Simulation summary

HSE06 run on SnNS₃ in R3̄, under uniaxial strain of -3.6% in the [112̄0] direction finished: density of states within about 0.2 eV of the Fermi level = 0.148 states/eV per atom
HSE06 run on WAs in Pnma finished: density of states within about 0.2 eV of the Fermi level = 0.300 states/eV per atom
PBEsol run on D0a NbPt₃, (001) in-plane biaxial strain of -1% finished: density of states within about 0.2 eV of the Fermi level = 0.604 states/eV per atom, energy relative to the unstrained cell = 4.915 meV/atom, mean in-plane stress, positive in tension = -5.004 GPa
PBEsol run on PtZn₇Ni in Fmm2, with the lattice vectors of PtZn₇Ag finished: density of states within about 0.2 eV of the Fermi level = 0.333 states/eV per atom, shear modulus (Hill average) = 26.87 GPa, Young's modulus (Hill average) = 73.16 GPa, Poisson's ratio (Hill average) = 0.361, longitudinal speed of sound in a polycrystal = 3.655 km/s, transverse speed of sound in a polycrystal = 1.702 km/s
r2SCAN run on La₂Ni₂In in P4/mbm, (100) biaxial strain, ε_∥ = +3.6%, ε_⊥ = 0 finished: density of states within about 0.2 eV of the Fermi level = 0.755 states/eV per atom, energy relative to the unstrained cell = 23.99 meV/atom, mean in-plane stress, positive in tension = 4.481 GPa
sX-LDA run on CaZrPI in R3m, with the lattice vectors of SrZrPI (remark: doubtful: the average over energy may be far from the value at the Fermi level itself, and can even change the other way) finished: density of states within about 0.2 eV of the Fermi level = 0.454 states/eV per atom
TM run on MnPt₂Ni₃ in Pmmm, pressurized to 4 GPa finished: density of states within about 0.2 eV of the Fermi level = 1.074 states/eV per atom, spin polarisation near the Fermi level = -26.96 %, largest spin moment on one atom = 3.456 μB
HSE06 run on Mg4Pt3Cd in P4/mmm finished: density of states within about 0.2 eV of the Fermi level = 0.214 states/eV per atom
HSE06 run on TaFe₂Al in P4/mmm, with the lattice vectors of VFe₂Al finished: density of states within about 0.2 eV of the Fermi level = 0.122 states/eV per atom
PBEsol run on CoNiW₂P₄ in P3̄m1, +4.5% [0001]/[11̄00] shear strain finished: density of states within about 0.2 eV of the Fermi level = 0.318 states/eV per atom, energy relative to the unstrained cell = 14.38 meV/atom, shear stress = 7.889 GPa
PBEsol run on MnGaGe in P4/nmm, (001) in-plane biaxial strain of +2.4% finished: density of states within about 0.2 eV of the Fermi level = 0.748 states/eV per atom, spin polarisation near the Fermi level = -57.71 %, largest spin moment on one atom = 1.727 μB, magnetocrystalline anisotropy (positive for an easy axis) = 0.067 meV/atom, magnetocrystalline anisotropy per volume (positive for an easy axis) = 0.715 MJ/m³, orbital moment of the most magnetic element = 0.022 μB; vs observed: unstrained MnGaGe (Cu2Sb type, P4/nmm): ordered moment 1.66 μB (for Mn, M(I) site)
LDA run on NiAs-type NbS finished: density of states within about 0.2 eV of the Fermi level = 0.688 states/eV per atom, mean Fermi velocity = 5.056 10⁵ m/s